1. AgI3 (R-3m): HSE06 D_calc 4.973 g/cm³, mean nearest-neighbor separation 2.952 Å, unit cell dimension a 4.600 Å, c lattice constant 26.70 Å, d_avg (I site to first-shell neighbours) 3.007 Å
2. Sr2ThAg2S5 (C2/m): HSE06 D_calc 5.310 g/cm³, mean nearest-neighbor separation 2.699 Å, unit cell dimension a 13.65 Å, unit cell dimension b 4.106 Å, c lattice constant 10.07 Å, cell angle beta (conventional cell) 119.7 °
3. NaCl-type AsIn, +2% biaxial strain in the (001) plane: r2SCAN D_calc 6.645 g/cm³, mean nearest-neighbor separation 2.822 Å, shortest As–neighbor distance in the first coordination shell 2.822 Å, longest As bond length in the first coordination shell 2.898 Å, relative change in the (001) interplanar spacing -0.694 %; vs lab value: unstrained AsIn (F-43m): density 5.67 g/cm³
4. Al2As5B2Sb (R3m): r2SCAN D_calc 4.610 g/cm³, mean nearest-neighbor separation 2.273 Å, unit cell dimension a 3.722 Å, c lattice constant 51.53 Å, average Sb-site bond length (4 nearest neighbors) 2.812 Å
5. NbRuSi (P4/nmm): r2SCAN D_calc 8.084 g/cm³, mean nearest-neighbor separation 2.539 Å, unit cell dimension a 3.791 Å, c lattice constant 6.347 Å, average Ru-site bond length (12 nearest neighbors) 2.657 Å
6. InMgZn (P-62m): r2SCAN D_calc 5.687 g/cm³, mean nearest-neighbor separation 2.805 Å, unit cell dimension a 7.657 Å, c lattice constant 3.528 Å, average In-site bond length (12 nearest neighbors) 3.086 Å
7. Ga5InN6 (P3m1): r2SCAN D_calc 6.293 g/cm³, mean nearest-neighbor separation 1.957 Å, unit cell dimension a 3.238 Å, c lattice constant 15.91 Å, average N-site bond length (4 nearest neighbors) 1.986 Å
8. AsBa2Ge2PRh4 (Amm2): r2SCAN D_calc 7.321 g/cm³, mean nearest-neighbor separation 2.566 Å, unit cell dimension a 5.738 Å, unit cell dimension b 5.736 Å, c lattice constant 12.92 Å, average distance d_avg from P to the 4 nearest atoms 2.309 Å
9. Pb5SnS6 (P-3m1): HSE06 D_calc 7.103 g/cm³, mean nearest-neighbor separation 2.966 Å, unit cell dimension a 4.202 Å, c lattice constant 20.60 Å, average S-site bond length (6 nearest neighbors) 2.972 Å
10. HfP2Rh2Zr (R3m): r2SCAN D_calc 8.508 g/cm³, mean nearest-neighbor separation 2.559 Å, unit cell dimension a 4.201 Å, c lattice constant 20.59 Å, average P-site bond length (4 nearest neighbors) 2.573 Å
11. Heusler CuRh2Sn (Fm-3m): r2SCAN D_calc 11.06 g/cm³, mean nearest-neighbor separation 2.665 Å, unit cell dimension a 6.154 Å, average Sn-site bond length (8 nearest neighbors) 2.665 Å; vs lab value: a = 6.146 Å (Heusler)
12. V2NbMoSi4 (Pmm2): PBEsol D_calc 5.990 g/cm³, mean nearest-neighbor separation 2.542 Å, unit cell dimension a 3.052 Å, unit cell dimension b 7.781 Å, c lattice constant 4.705 Å, average Nb-site bond length (12 nearest neighbors) 2.749 Å